With derived from HSE06 and from an estimate of the branch point (r2SCAN+rVV10), we obtain for tetragonal Cd1 F1 P1 Sr1 in P4/nmm a shifted CNL position E_CNL − E_V of 0.2 eV. Calculations on a TaN (100) contact to 1L MoSSe (S side down) with r2SCAN+rVV10 yield an unrelaxed W_sep of 1.71 J/m2, a vertical separation d_z at the interface of 2.60 angstrom, a work function Φ of the contact of 3.14 eV and a sheet-induced vacuum level shift of 0.967 eV. Calculations on In (101) on Ge (100) with r2SCAN+rVV10 with HSE06 band edges (remark: this method failed a lab check: a barrier's change between two metals on one substrate) yield an E_c − E_F at the interface of 0.710 eV and an E_F − E_v at the interface of -0.0386 eV. Experimentally, In on Ge has a Schottky barrier for electrons of 0.64 eV (300 K, n-type). Calculations on hexagonal C2 Nb6 P3 Sn1 in P6̄m2 with r²SCAN yield a bulk modulus B_0 of 192 GPa. Calculations on an Ir (001) coating on ZrO₂ (100) (polar orthorhombic hafnia type) with r2SCAN+rVV10 with HSE06 band edges yield an E_c − E_F at the interface of 2.11 eV. Calculations on the NdS (100)/HgIn (112̄0) interface with r2SCAN+rVV10 yield a work of separation (WoS) of 1.06 J/m2, a shortest distance across the interface of 3.23 angstrom and a junction contact potential of -1.62 eV. Calculations on the tetragonal MoO₂ (100)/trigonal GeO₂ (101̄0) interface, fit 2 with r2SCAN+rVV10 yield a shortest distance across the interface of 1.79 angstrom and an interface dipole of 0.323 eV. Calculations on P63/mmc Nb2GaC(0001) on P63mc GaN(0001)A, fit 2 with r2SCAN+rVV10 with HSE06 band edges (remark: this method failed a lab check: a barrier's change between two metals on one substrate) yield an E_c − E_F at the interface of 1.14 eV and an E_F − E_v at the interface of 2.05 eV. With r2SCAN+rVV10, we obtain for the MnSe (100)/MgSe (100) interface a work of separation (WoS) of 1.08 J/m2, a shortest distance across the interface of 2.71 angstrom and an interface dipole of 0.338 eV. With HSE, we obtain for orthorhombic O4 Si1 V2 in Cmmm a computed smallest direct gap of 3.62 eV. With r2SCAN+rVV10, we obtain for the RuO₂ (100)/CdO (100) interface (remark: this method failed a lab check: work of separation) a work of separation (WoS) of 0.760 J/m2. With r2SCAN+rVV10, we obtain for the tetragonal MoO₂ (100)/CaS (100) interface a shortest distance across the interface of 2.31 angstrom and an interface dipole of 1.72 eV.